DFT results

revPBE predicts that the (100) facet of IrCoGeSi [P2_1, #4] (slab thickness = 18.8 Å) (remark: doubtful: it includes the strain energy of another functional's geometry) has a surface energy per unit area of 1.15 J m-2.
non-SCC DFTB (tight binding) predicts that the (010) facet of SiO2 [Cc, #9] (slab thickness = 4.4 Å) has a surface energy per unit area of 0.70 J m-2. Measurements on SiO2 (amorphous) find a mean surface energy of 0.26 J/m² (296 K, total surface energy (enthalpy), heat of solution).
r²SCAN predicts that the (110) facet of Li2AgGe [Fm-3m, #225] (slab thickness = 8.7 Å) (remark: doubtful: it includes the strain energy of another functional's geometry) has a surface energy per unit area of 0.59 J m-2.
PBE gives the (10-10) surface of In3Al3SbP2As3 [P31m] (18.6 Å film) (remark: doubtful: it includes the strain energy of another functional's geometry) a surface energy per unit area of 0.52 J m-2.
PBE predicts that the (100) surface of ScInO3 [C2/m] (11.5 Å film) has a surface energy per unit area of 0.99 J m-2.
vdW-DF-C09 predicts that the (110) surface of AlTaO4 [I41md] (4.6 Å film) (remark: doubtful: it includes the strain energy of another functional's geometry) has a surface energy per unit area of 1.53 J m-2.
LDA gives the (010) surface of TaNbAs2 [Imm2] (6.9 Å film) (remark: doubtful: it includes the strain energy of another functional's geometry) a surface energy per unit area of 2.59 J m-2.
PBE gives the (010) facet of FeNiB2 [Amm2, #38] (slab thickness = 4.4 Å) a surface energy per unit area of 2.93 J m-2.